delafossite CuFeO2 in R-3m by r2SCAN+U → density 5.48 g/cm³, energy above competing phases 7 meV/atom; vs experiment: density 5.41 g/cm³ (delafossite)
Cl6 Ge1 In1 Rb1 in P2₁ by DFT-r2SCAN → density 2.83 g/cm³, energy above competing phases 60 meV/atom, cohesive energy 3.05 eV/atom
Au6 Ca1 O12 Sr8 in C2/m by DFT-r2SCAN → density 7.13 g/cm³, cohesive energy 4.70 eV/atom
Y2P2Se6 in P21, no spin by r2SCAN+rVV10 → density 4.81 g/cm³, cohesive energy 4.26 eV/atom